crystal & space group & case & theory & result \\
\hline
Zr6O2N & Pnnm & - & r2SCAN & resistivity at 300 K 68.1 μΩ cm \\
Zn$_3$MoN$_4$ & #31 & - & r2SCAN & lattice thermal conductivity along a at 300 K by the Boltzmann equation in r2SCAN 30.31 W/(m K); lattice thermal conductivity along b at 300 K by the Boltzmann equation in r2SCAN 28.82 W/(m K); lattice thermal conductivity along c at 300 K by the Boltzmann equation in r2SCAN 35.15 W/(m K); free path beyond which half of the heat is carried at 300 K by the Boltzmann equation in r2SCAN 219.4 nm; mean lattice thermal conductivity with one isotope of each element at 300 K by the Boltzmann equation in r2SCAN 33.79 W/(m K); share of the heat-carrying phonons' scattering that is by four-phonon collisions at 300 K by the Boltzmann equation in r2SCAN 7.0 % \\
Ga$_4$GeS$_4$ & #205 & - & HSE06 & formation energy -0.66 eV/atom \\
YCu$_2$Sb$_2$ & #63 & (151) face & r2SCAN+rVV10 & work function 4.37 eV \\